First-principles data

r²SCAN+U predicts that orthorhombic CeU$_3$O$_8$ in Cmmm has a ΔE$_f$ of -3.73 eV per atom.